DFT results

r²SCAN+rVV10 run on AgZnInSe3 [Cm], (51-2) surface finished: surface energy = 0.5 J/m2
DFT-r2SCAN run on SrTeO4 [Pbcn], (101) surface finished: surface energy = 0.7 J/m2
r²SCAN+rVV10 run on (114)-oriented AlBiSeCl4 surface [I-4] (remark: perhaps lowered by a distortion) finished: surface energy = 0.2 J/m2
DFT-r2SCAN run on (111)-oriented antiperovskite CuCo3N surface finished: surface energy = 2.0 J/m2
DFT-r2SCAN run on (011)-oriented SnZr3C surface [Cmcm] finished: surface energy = 1.7 J/m2
DFT-r2SCAN run on (210)-oriented MgNa6Cl8 Suzuki phase surface finished: surface energy = 0.3 J/m2
DFT-r2SCAN run on Ca4Al2Si2O11 [C2], (31-1) surface finished: surface energy = 1.3 J/m2
DFT-r2SCAN run on (110)-oriented Zr3MgN surface [Pm-3m] finished: surface energy = 2.0 J/m2
DFT-r2SCAN run on (112)-oriented Sn4Au3Rb surface [P4/mmm] finished: surface energy = 0.4 J/m2
DFT-r2SCAN run on (110)-oriented Pb3CaSe4 surface [Cmmm] finished: surface energy = 0.4 J/m2
r²SCAN+rVV10 run on (010)-oriented TaCu2RbSe4 surface [Ama2] finished: surface energy = 0.2 J/m2
DFT-r2SCAN run on (10-10)-oriented TaGa3Sr3Si2O14 surface [P321] finished: surface energy = 1.1 J/m2